{"formula": "monoclinic RbScSnO₄", "sg": "C2/m", "xc": "HSE06 hybrid DFT", "net magnetic moment μ [μB per atom]": 0.00}
{"formula": "rhombohedral Y₂AuSe", "sg": "R3̄m", "case": "temperature: 300", "xc": "r2SCAN meta-GGA", "remark": "without scattering by electrons; metallic, and in good metals electrons carry most of the heat; the lattice part leaves out scattering by electrons, so may be too high", "LTC in the direction of easiest heat flow at 300 K from the phonon Boltzmann equation at the r2SCAN level [W m⁻¹ K⁻¹]": 4.21, "directionally averaged lattice thermal conductivity κ_l at 300 K for a monoisotopic composition (Peierls–Boltzmann equation, r2SCAN) [W m⁻¹ K⁻¹]": 3.75, "lattice thermal conductivity along the a axis at 300 K from the Boltzmann transport equation with r2SCAN [W m⁻¹ K⁻¹]": 3.49, "b-axis lattice thermal conductivity at 300 K from the Boltzmann transport equation with r2SCAN [W m⁻¹ K⁻¹]": 3.49, "κ_L along c at 300 K (r2SCAN-BTE) [W m⁻¹ K⁻¹]": 4.21}
{"formula": "orthorhombic PbHfS₃", "sg": "Pnma", "xc": "r2SCAN meta-GGA", "electronic dielectric permittivity ε_el (r2SCAN meta-GGA)": 8.68}
{"formula": "RuBe2", "sg": "P63/mmc", "xc": "r²SCAN, with independent particles", "film k at 193 nm": 1.67, "Re(ñ) of the film at 193 nm": 1.32, "thickness for OD 3 at 193 nm [nm]": 66}